Computed values

CCSD(T)//ωB97X-D3(BJ) predicts that gaseous SiCl (name: chlorosilylidyne radical) has an adiabatic ionization energy of 7.30 eV and an adiabatic electron affinity of 1.22 eV.

ωB97M-V//ωB97X-D3(BJ) predicts that gaseous Cu(O2CH)2 (name: bis(formato)copper) (remark: not checked against measurements) has an adiabatic ionization energy of 10.10 eV.

ωB97M-V//ωB97X-D3(BJ) gives gaseous ZrF4(OH2) (name: aquatetrafluorozirconium) (remark: not checked against measurements; DFT may falsely share the charge between the ion's pieces) an adiabatic ionization energy (the cation is in loosely held pieces) of 11.81 eV.

B2GP-PLYP-D3(BJ)//ωB97X-D3(BJ) predicts that gaseous InF3(NCMe) (name: (acetonitrile)trifluoroindium) (remark: not checked against measurements) has an adiabatic ionization energy of 11.52 eV, a vertical electron affinity of 0.12 eV, an adiabatic electron affinity (the anion is in loosely held pieces) of 1.93 eV and an anion vertical detachment energy (the anion is in loosely held pieces) of 4.26 eV.

ωB97M-V//ωB97X-D3(BJ) gives gaseous Ru(EtCp) (name: (ethylcyclopentadienyl)ruthenium) (remark: not checked against measurements) an adiabatic ionization energy of 5.52 eV and a vertical electron affinity of 0.33 eV.

B2GP-PLYP-D3(BJ)//ωB97X-D3(BJ) gives gaseous TaCl4(NHtBu) (name: (tert-butylamido)tetrachlorotantalum) (remark: not checked against measurements; the ion is at best metastable) an adiabatic ionization energy of 8.67 eV.

r2SCAN-D4//ωB97X-D3(BJ) gives gaseous SO3 (name: sulfur trioxide) (remark: not checked against measurements) an adiabatic ionization energy of 12.48 eV, a vertical electron affinity of 0.63 eV and an anion vertical detachment energy of 3.39 eV.

PBE0-D3(BJ)//ωB97X-D3(BJ) gives gaseous Rh(NMe2)3 (name: tris(dimethylamido)rhodium) (remark: not checked against measurements; a structure keeps a stray imaginary mode) an adiabatic ionization energy of 6.57 eV.

B2GP-PLYP-D3(BJ)//ωB97X-D3(BJ) gives gaseous GaCl3(AsH3) (name: (arsine)trichlorogallium) (remark: not checked against measurements; DFT may falsely share the charge between the ion's pieces) an adiabatic ionization energy (the cation is in loosely held pieces) of 9.65 eV.

ωB97M-V//ωB97X-D3(BJ) predicts that gaseous SiClBrI2 (name: bromochlorodiiodosilane) (remark: not checked against measurements) has an adiabatic ionization energy (the cation is rearranged) of 9.39 eV, a vertical electron affinity of 0.36 eV, an adiabatic electron affinity of 1.59 eV and an anion vertical detachment energy of 2.77 eV.

B2GP-PLYP-D3(BJ)//ωB97X-D3(BJ) gives gaseous C2H (name: ethynyl radical) an adiabatic ionization energy of 11.49 eV and an adiabatic electron affinity of 3.04 eV.

ωB97M-V//ωB97X-D3(BJ) gives gaseous CrOBr (name: bromooxochromium) (remark: not checked against measurements; a ground state's spin is unsure) an adiabatic ionization energy of 9.19 eV.

r2SCAN-D4//ωB97X-D3(BJ) predicts that gaseous CuF(OH) (name: fluoro(hydroxo)copper) (remark: not checked against measurements; a ground state's spin is unsure) has an adiabatic ionization energy of 11.14 eV.

ωB97M-V//ωB97X-D3(BJ) gives gaseous Si(CH2tBu)(OMe)2 (name: dimethoxo(neopentyl)silicon) (remark: not checked against measurements) an adiabatic ionization energy of 5.50 eV.

B2GP-PLYP-D3(BJ)//ωB97X-D3(BJ) gives gaseous AlCl2 (name: aluminium dichloride) an adiabatic ionization energy of 7.81 eV.

r2SCAN-D4//ωB97X-D3(BJ) gives gaseous SiBr2 (name: dibromosilylene) an adiabatic ionization energy of 8.99 eV.

r2SCAN-D4//ωB97X-D3(BJ) predicts that gaseous La(SH) (name: (sulfanyl)lanthanum) (remark: not checked against measurements) has an adiabatic ionization energy of 5.64 eV, a vertical electron affinity of 0.80 eV, an adiabatic electron affinity of 0.82 eV and an anion vertical detachment energy of 0.87 eV.